First-principles data

Within ωB97M-V without VV10//ωB97X-D3(BJ), gaseous Rh(EtCp)(CO)2 (name: dicarbonyl(ethylcyclopentadienyl)rhodium) is found to have a magnitude of the dipole moment of 2.68 D.
An O atom (bonded to 2 Ga and 1 Zn; 3.35 Å from the defect) at interstitial H (charge -1; as H on metal; nearest metals Ga at 1.6 Å, Ga at 2.0 Å, Ga at 2.8 Å, Zn at 3.3 Å and In at 3.4 Å) in a-InGaZnO4 at a low density of 4.75 g/cm³ was studied in LAK on r2SCAN geometries (remark: such values missed their lab check; a learned potential made the glass; usually not the lowest form at this charge), where its NQCC C_Q for ¹⁷O equals 5.38 MHz.
the reaction ZrI4(g) + e⁻ → ZrI3⁻(g) + I(g) was studied in B2GP-PLYP-D3(BJ)//ωB97X-D3(BJ) (remark: not checked against measurements; a ground state's spin is unsure), where its thermodynamic threshold (T = 0 K) equals 1.97 eV.
Within r2SCAN+rVV10, a gain peak (mostly the C-C stretch of CH bonded to two C) in the infrared difference spectrum (after less before, reacting groups only, field normal to the surface, 20 cm-1 line width) of the step OH* + aniline → NHPh* + H2O on hydroxylated monoclinic HfO2(-111), with 2.3 terminal OH and 2.3 bridging OH per nm² (1.3 nm² cell) (remark: not checked against measurements; the product may have lower forms) is found to have an IR intensity gained per cell (single-line equivalent at equal height) of 21 km/mol.